First-principles data

crystal	symmetry	functional	shear modulus [GPa]	elastic modulus [GPa]
Rb3V5O14	P31m	r²SCAN	22	56
Sr3Al2O6	R3c	r²SCAN	47	122